First-principles data

- BPSG with an atomic ratio B:P:Si = 3:2:14 (modeled as Si28B6P4O75), reaction P=O + HCl → P(Cl)-OH of one molecule with one P=O bond, at one 1.45 Å bond picked as typical, with the attacked P bonded to O at 1.45, O at 1.56, O at 1.56 and O at 1.58 Å, and the double bond's O to 1 P: r2SCAN on r2SCAN+rVV10 geometries (remark: not checked against measurements; the glass is a bond-switching model; includes a lasting rearrangement of the glass) pre-reaction complex (PRC) formation energy from the free gas molecule and the empty glass host -0.19 eV
- C (Fd-3m), Si_C–Va_C center, charge -1, spin 1/2, about C2h symmetry, nucleus: C with 4 C at 1.53 to 1.55 Å, 2.46 Å from the atom with the most spin, mean of 4 alike: r2SCAN on HSE06 geometries (remark: in a test radical the isotropic part was over 25% off the all-electron value) A_iso(¹³C) 8.80 MHz, anisotropic ¹³C HFC A_aniso (A∥ = A_iso + 2A_aniso) 2.21 MHz
- gas-phase formation of TaH2Cl3 and AlH2Cl from TaHCl4 and AlH3 via ligand exchange: ωB97M-V//ωB97X-D3(BJ) (remark: not checked against measurements) Δ_rH(298 K) -21.4 kJ/mol, molar Gibbs energy change on reaction at 100 °C and a pressure of 1 bar -27.7 kJ/mol, molar Gibbs energy change on reaction at 200 °C and a pressure of 1 bar -29.5 kJ/mol, molar Gibbs energy change on reaction at 300 °C and a pressure of 1 bar -31.2 kJ/mol, molar Gibbs energy change on reaction at 400 °C and a pressure of 1 bar -32.9 kJ/mol
- fluorinated (-111) face of monoclinic-phase HfO2 carrying 18.3 fluorine atoms per square nanometer, surface O atom (bonded to 3 Hf; 3.2 Å below the adsorbate-free surface's top heavy atom; one of 2 alike) beside intact adsorbed Sn(NMe2)4, coverage 0.76 per nm²: HSE06 ΔSCF on r2SCAN+rVV10 geometries (remark: its lab check passed, but had no case like this; the surface is metastable, as it has a lower form; a bond of the surface opens) O 1s binding energy (referenced to the vacuum level of the adsorbate-free surface, calibrated to one measured line) 537.68 eV, O 1s BE shift from the substrate signal -0.26 eV
- amorphous In-Ga-Zn oxide (In:Ga:Zn = 3:1:1), O atom (bonded to 1 In, 1 Ga and 2 Zn; to 1 In, 1 Ga and 1 Zn without the defect; 3.17 Å from the defect) at an O vacancy holding two H (charge +2; as one H on metal and a hydroxyl; the missing O was bonded to 2 In and 1 Ga; nearest metals Ga at 1.7 Å, In at 2.3 Å, In at 2.9 Å, In at 3.3 Å and Zn at 3.4 Å): r2SCAN (remark: not checked against measurements; a learned potential made the glass; includes a lasting rearrangement of the glass; without the cell's charged background, about 0.2 eV higher per unit of positive charge; with the core hole its sign may differ) O 1s binding energy shift without final-state effects, relative to the O average in the defect-free film -0.44 eV, O 1s binding energy shift without final-state effects, relative to the same atom in the absence of the defect 0.12 eV
- GaN, Cd_Ga–Sn_Ga center, charge +1, spin 1/2, about Cs symmetry, nucleus: Sn with 4 N at 2.02 to 2.05 Å, part of the defect, 5.2 Å from the atom with the most spin: HSE06 (remark: the isotropic part lacks core polarization) a_iso(¹¹⁹Sn) 34.4 MHz, A_dip(¹¹⁹Sn) (A∥ = A_iso + 2A_dip) -3.67 MHz
- (0001) surface of ruthenium with every fcc hollow occupied by one hydrogen atom, N atom (bonded to 2 C and Si; N-C 1.46 to 1.47 Å, N-Si 1.72 Å) of intact adsorbed SiH2(NEt2)2, coverage 0.63 per nm²: r2SCAN+rVV10 (remark: at best metastable, as a reacted form is lower) height above the topmost non-hydrogen atom of the adsorbate-free surface 3.5 Å
- HfO2 + 6.25 at.% Mg + 6.25 at.% Mo (cation basis), orthorhombic Pbca, antipolar, stress-free, one quasi-random Hf28Mg2Mo2O64 cell: r2SCAN+rVV10 volume per cation site 32.54 Å^3
- β-Si3N4(0001) with 6.0 NH2 and 6.0 NH per nm², N atom (in a molecule with no bond to the surface; bonded to 2 N; accepting an H bond from N) of intact adsorbed benzotriazole, coverage 0.67 per nm²: PBEsol ΔSCF on r2SCAN+rVV10 geometries (remark: not checked against measurements) core-level N 1s binding-energy shift (relative to N bonded to 2 N in gaseous benzotriazole) -1.71 eV
- Cl-terminated α-cristobalite SiO2(101) (4.9 Cl nm⁻²), etch step (*O)3SiCl + HCl(g) → (*O)2SiCl2 + *OH (HCl breaking the Si-O back bond), 1.63 nm² cell: transition-state theory on r2SCAN+rVV10 (remark: this method missed its lab check on barriers) log₁₀ of the barrier-crossing rate (s⁻¹ per free site) from the gas phase at 25 °C and 1 Torr -23.8, log₁₀ of the barrier-crossing rate (s⁻¹ per free site) from the gas phase at 250 °C and 1 Torr -12.7, log₁₀ of the barrier-crossing rate (s⁻¹ per free site) from the gas phase at 600 °C and 1 Torr -6.8, base-10 logarithm of the first-order rate constant in s⁻¹ for reaction of the adsorbed reactant at 25 °C -17.5, base-10 logarithm of the first-order rate constant in s⁻¹ for reaction of the adsorbed reactant at 250 °C -5.4
- W2C (P-31m), Ta diffusion by exchange with a vacancy, on W's site, paired with a vacancy of W: r2SCAN Bader charge on Ta at the saddle point 1.32 e, local magnetic moment on Ta in the transition state 0 μB, relaxation volume at the saddle point -1.4 Å^3, d_min(Ta-C) at the TS 2.11 Å, d_min(Ta-W) at the TS 2.66 Å
- V_O defect in the interface region of Al2O3 on GaN(0001), 2.7 Å into the amorphous Al2O3 from interface 1, the Ga face, (0001), of GaN against Al2O3: HISS (remark: one site in one model; a metastable level in HSE06; a nearby site is lower; a lower state of another sort isn't counted; the carrier is trapped on other atoms nearby; the same calculation in HSE06 missed its lab check) +1/0 CTL relative to the GaN VBM 3.40 eV
- gas-phase ion-pair formation e⁻ + CrCp(CO)(NO) → Cr(CO)(NO)⁺ + Cp⁻ + e⁻: PBE0-D3(BJ)//ωB97X-D3(BJ) (remark: not checked against measurements) 0 K thermochemical limit for the reaction 9.09 eV
- CH3CH2OH* → CH2CH2OH* + H* step on the (111) facet of Ir precovered with 1.9 hfac per nm², 1.61 nm² cell, hfac: hexafluoroacetylacetonate: harmonic transition-state theory on optB88-vdW//rev-vdW-DF2 (remark: the same calculation in rev-vdW-DF2 missed its lab check on clean surfaces' barriers; any barrier to entering the layer is left out) log10(s_r) at 300 °C, with s_r the reactive sticking coefficient without blocking by the layer -0.9
- isolated Ni adatom on W(110) under 3% biaxial compressive strain: r2SCAN+rVV10 (remark: not checked against measurements) hopping barrier along the easiest diffusion direction 0.516 eV
- interstitial Ir in amorphous SiBCN containing 8% H, charge +1, Fermi level at mid-gap, mean over cells' lowest sites: r2SCAN (remark: not checked against measurements; the glass is a bond-switching model; the guest binds to a flaw of the glass in some cells; an electronic state is unsure; the glass settled further in some cells) solution energy with bulk iridium as the reference state 0.41 eV, solution energy relative to a free Ir atom -6.70 eV
- Co(0001) (clean surface), surface Co atom (bonded to 9 Co, and to C of the adsorbate; 0.1 Å above the adsorbate-free surface's top heavy atom; one of 5 alike) beside the adsorbed product of the step ZnEt* → Zn* + Et* (earlier: ZnEt2 dissociates at its bond to Et), coverage 1.19 per nm²: RPBE ΔSCF on r2SCAN+rVV10 geometries (remark: its lab check passed, but had no case like this; its calibration, in a metal, may not carry over; the product may have lower forms; about the mean of a spin-split line) Co 2p3/2 binding energy (referenced to the Fermi level, calibrated to one measured line) 778.14 eV
- Si on C's site near the interface of nitrided SiO2 on the polar faces of 4H-SiC, 0.7 Å into the 4H-SiC from interface 1, the Si face, (0001), of 4H-SiC against nitrided SiO2, at a site bonded to 4 Si: HSE06 (remark: one site in one model; its rebonding leaves an atom further out short of a bond) net magnetic moment (spin only) in charge state +3 1 μB, shortest bond length of the Si atom, to N, charge state +3 1.734 Å, IAO charge of the Si atom, charge state +3 0.88 e, highest Hirshfeld atomic spin density, on Si, q = +3 0.26 μB
- 8-cation-layer unsupported (100) slab of anatase TiO2 (space group I41/amd), 2×1 cell, with 2 × (O replaced by 2 Cl) on each face per 72 Å² cell: r2SCAN+rVV10 (remark: not checked against measurements) relative change in interlayer spacing from the bulk value for cation layers 1 and 2 (layer 1 at the surface, mean of the two faces) 1.6 %, relative change in interlayer spacing from the bulk value for cation layers 2 and 3 (layer 1 at the surface, mean of the two faces) 0.8 %, relative change in interlayer spacing from the bulk value for cation layers 3 and 4 (layer 1 at the surface, mean of the two faces) 0.8 %, relative change in interlayer spacing from the bulk value for cation layers 4 and 5 (layer 1 at the surface, mean of the two faces) 0.2 %
- 3C-SiC, point defect Fe_C, neutral, Fe relaxed off the site, like an interstitial beside a vacancy: r2SCAN + T-matrix (remark: not checked against measurements) ν_res, lowest resonant scattering frequency of phonons, sharp or broad, from phase shifts 3.7 THz
- migration of hydrogen in the plane of the coincidence interface between Al(111) and the Ti-terminated (111) face of TiN, matched at 13:12 surface cells, rotated by 16.1°, TiN strained by -1.7% and -1.7%: r2SCAN (remark: this method missed its lab check; an idealized interface) H_i migration barrier, [-101] direction 0.47 eV, H_i migration barrier, [1-21] direction 0.47 eV
- S-substituted GaP (F-43m, P-site dopant fraction 6.25%, dopant concentration 1.5×10²¹ cm⁻³), periodic array of neutral dopants, at the undoped r2SCAN lattice, no spin-orbit coupling: LAK on r2SCAN geometries (remark: the same calculation in HSE06 missed its lab check; the sampled k-points may miss some valleys) optical mass of the pristine host at the same free-electron density with compensating jellium 0.431 m_e, bare plasma energy of the jellium-doped host at the same electron density 2.22 eV
- ZnSe, point defect As_Zn, charge +1, no free-carrier scattering, 1e20 defects/cm³: HSE06 (partly with r2SCAN force constants) + T-matrix and Boltzmann transport (remark: the same calculation in r2SCAN missed its lab check on dopants that give free carriers; from a small supercell, whose images affect the defect strongly) lattice thermal conductivity κ_L at 300 K in the mass-only approximation for defect scattering 17.4 W/m·K
- TaB2 (P6/mmm), Sb interstitial migration: optB86b-vdW on r2SCAN geometries (remark: not checked against measurements) E_m in the (001) plane 1.86 eV, upper-bound activation energy for migration in three dimensions 4.46 eV, dissolution energy of Sb at the rate-limiting saddle point (reference: bulk antimony) 15.81 eV